When wurtzite AlN with Ge on 6.25% of the cation sites and compensating vacancies on 2.08% of the cation sites (stress-free, one quasi-random Al44Ge3N48 cell) is calculated with HSE06 on r²SCAN+rVV10 geometries (remark: this method missed its lab check), the calculated E_gap (counting any defect levels) is 4.0 eV.